Compound & System & Theory & Remark & Distance between the Al-Al neighbours that the load stretches most (at the highest stress) [Å] & Radius of the largest void, to the nearest nucleus (at the highest stress) [Å] & Largest lateral slip between neighbouring atoms (at the highest stress) [Å] \\
\hline
substitutionally Hg-doped Σ9 (221)[1-10] symmetric tilt boundary in fcc Al & one Hg atom per 0.48 nm² of boundary, pulled along its normal at 0 K with the lateral lattice held, 80-site bicrystal 5.6 Å across at its narrowest with boundaries 14 Å apart, strain counted from the clean bicrystal's length & r2SCAN meta-GGA & a rearranged structure's, as it gave way in part first, so it may depend much on the loading steps & 4.46 & 2.6 & 1.1 \\